Calculated properties

| compound | symmetry | theory | result |
|---|---|---|---|
| V2NiSi2 | C2/m | r2SCAN | unscreened plasma frequency 1.20 eV; root-mean-square Fermi velocity 1.66 ×10⁵ m/s; ρλ 60.7 ×10⁻¹⁶ Ω m²; lowest free-carrier plasma energy 0.94 eV; maximum plasma frequency 1.55 eV; electrical resistivity times electron mean free path (ρ·λ) for transport along the best axis 38.9 ×10⁻¹⁶ Ω m² |
| Sr2Pt4InSn3 | P-4m2 | r2SCAN | unscreened Drude ħω_p 4.57 eV; lowest of the three principal unscreened plasma energies 3.36 eV; lowest bulk plasmon energy 12.13 eV; negative of the ratio of the real to the imaginary part of the permittivity at 633 nm 0.36; α_s (opaque sample) 35 %; light transmittance τ_v of a 10 nm layer 33 % |
| Cs2WCl2F4 | C2/m | r²SCAN+U+rVV10 | effective mass of electrons 25.00 m0 |
| TiTa3Mo4 | P4/mmm | r2SCAN | modulus of the molybdenum nuclear quadrupole coupling e²Qq/h 0.665 MHz; frequency of the uppermost Mo NQR line 0.180 MHz |
| Pd8SnTe2 | Cm | r2SCAN | average Bader charge of Pd -0.18 e; average Bader charge of Sn 0.80 e; average Bader charge of Te 0.33 e |
| CaH3SBr3 | Cm | r²SCAN+rVV10 | effective mass of electrons 1.20 m0 |
| Sc3IrGa3Sn2 | P-62m | r2SCAN | density of states at the Fermi level with spin-orbit coupling 0.27 per eV per atom |
| La4PtSi3 | Pmm2 | r2SCAN | bulk modulus −V(∂P/∂V) 68.3 GPa |
| Ta3MoGa2C2 | P3m1 | r2SCAN | tantalum 5d density of states at the Fermi energy per eV per tantalum atom 0.55; molybdenum 4d density of states at the Fermi energy per eV per molybdenum atom 0.79; gallium 4s density of states at the Fermi energy per eV per gallium atom 0.049; gallium 4p density of states at the Fermi energy per eV per gallium atom 0.14; carbon 2p density of states at the Fermi energy per eV per carbon atom 0.095 |
| Sc3V2Si3 | P63/mcm | r2SCAN | max. atomic-sphere spin moment m_s 1.44 μB; energy of the most stable non-altermagnetic spin configuration with respect to the most stable altermagnetic one -19 meV per magnetic atom |
| AsP3O9 | Cc | r2SCAN | elastic modulus c11 94.7 GPa; elastic modulus c12 28.7 GPa; elastic modulus c13 11.3 GPa; elastic modulus c22 108 GPa; elastic modulus c23 24.6 GPa; elastic modulus c33 36.8 GPa |
| Tl3In3SnI8 | R-3m | r²SCAN+rVV10 | principal component of the electric field gradient at the tin site 0.055 ×10²¹ V/m²; EFG asymmetry parameter η at the Sn site 0.00 |